formula, symmetry, functional, remark, ΔHf [eV/atom]
ordered K0.5Li0.5TaO3, #65, SevenNet-0 (machine-learned potential), -, -2.65
Mn2Fe4HgGe, #166, DFT (LDA), not the ground state; doubtful, 0.13
HfSnGe2O8, Cmm2, DFT-PBEsol, -, -2.19
AgCu2Al3, #10, PET-OMat-S (machine-learned potential), -, -0.10